Sn$_{2}$SeO$_{3}$ (R$\bar{3}$m, no. 166) by LDA (remark: doubtful) → directionally averaged hole effective mass (harmonic mean) 2.421 m_e
alpha-SnCN2H5I3 (Amm2), +1.5% uniaxial strain along [010] by LDA → directionally averaged hole effective mass (harmonic mean) 0.048 m_e, energy relative to the unstrained structure 0.119 meV per atom, tension-positive uniaxial stress 0.183 GPa